{"compound": "BeZnS2", "space_group": "P-4m2", "method": "PET-OMAD-S (machine-learned potential)", "ΔH_f [eV atom⁻¹]": -0.9}
{"compound": "Hf2TaWN2", "space_group": "P4mm", "method": "PET-OMat-S (machine-learned potential)", "ΔH_f [eV atom⁻¹]": -0.5}
{"compound": "HfSiC2", "space_group": "R3m", "method": "DFT (LDA)", "remark": "doubtful: it includes the strain energy of another functional's geometry", "ΔH_f [eV atom⁻¹]": 0.0}
{"compound": "Pt2Ga3", "space_group": "P-3m1", "method": "WC", "ΔH_f [eV atom⁻¹]": -0.6}
{"compound": "NiCuIn", "space_group": "I4mm", "method": "BLYP", "ΔH_f [eV atom⁻¹]": 0.1}
{"compound": "CaCu2Sb2", "space_group": "P-3m1", "method": "rev-vdW-DF2", "remark": "doubtful: it includes the strain energy of another functional's geometry", "ΔH_f [eV atom⁻¹]": -0.3}
{"compound": "KTlO2", "space_group": "R-3m", "method": "DFT (LDA)", "ΔH_f [eV atom⁻¹]": -1.3}
{"compound": "TaNbSi", "space_group": "P3m1", "method": "DFT-r2SCAN", "ΔH_f [eV atom⁻¹]": 0.0}